First-principles data

hexagonal zinc [P6<sub>3</sub>/mmc], (10-10) cleavage, cut between atomic planes 1.51 Å apart by r2SCAN → broken-bond density 46.8 per nm², elastic stiffness C′_33 (x′_3 along the plane normal) 211 GPa
LiNbO3 [R3c], cleavage on the (01-12) plane, LiNbO3-type structure, cut between atomic planes 0.98 Å apart, with Li outermost on one side and O on the other by r2SCAN → broken-bond density 28.3 per nm², elastic stiffness C′_33 (x′_3 along the plane normal) 191 GPa